LuScB$_{2}$O$_{6}$ (R-3) was studied in GGA-PBEsol, where its polycrystalline transverse sound velocity equals 3.707 km/s and its θ$_{D}$^el equals 561.8 K.